Computed values

## Rh₂CoGe (I4/mmm), lattice fixed to that of Rh₂CoSn
GGA-PBEsol results
magnetic moment per atom: 0.6 μB/atom

## BaFePtO₆ (P3̄1c), collinear AFM, moments changing sign from one (0001) plane to the next
LDA results
remark: doubtful
magnetic moment per atom: 0.0 μB/atom

## CrMo₂C₂ (R3̄m)
HSE results
magnetic moment per atom: 0.4 μB/atom

## SrMn₇O₁₂ (Im3̄)
r²SCAN results
magnetic moment per atom: 1.4 μB/atom

## Fe₃N₂ (I4/mmm), collinear AFM, moments changing sign from one (110) plane to the next
vdW-DF results
magnetic moment per atom: 0.0 μB/atom

## Ta₃TiO₈ (I4̄2m)
r²SCAN results
magnetic moment per atom: 0.2 μB/atom

## VFe₅Al₄ (P4/mmm)
LDA results
magnetic moment per atom: 0.2 μB/atom

## CrRuFe2P4 (Pm)
HSEsol results
magnetic moment per atom: 0.4 μB/atom

## Mo₂Ir₃Co₃ (Pm)
AM05 results
magnetic moment per atom: 0.1 μB/atom

## MgCo₂ (Fd3̄m), ↑↑↓↓ spin order
r²SCAN results
magnetic moment per atom: 0.0 μB/atom

## CsMnCl₃ (Pm3̄m), biaxially strained by +3% in the (001) plane
LDA results
magnetic moment per atom: 0.0 μB/atom

## TmCuGe (P6₃mc), -2.4% uniaxial strain parallel to [112̄0]
HSE results
magnetic moment per atom: 0.7 μB/atom

## MnP (Pnma)
GGA-PBEsol results
magnetic moment per atom: 0.6 μB/atom
observed: saturation moment per atom 0.6 μB (low-temperature saturation value)

## Ni₃Si (Fm3̄m), lattice fixed to that of Fe₃Si
LDA results
magnetic moment per atom: 0.0 μB/atom

## Ba2MnO3 (P-3m1), at 16 GPa
PBEsol+SOC results
magnetic moment per atom: 0.8 μB/atom

## NiFe₂Se₄ (C2/m), biaxially strained by -2.25% in the (001) plane
r²SCAN results
magnetic moment per atom: 0.6 μB/atom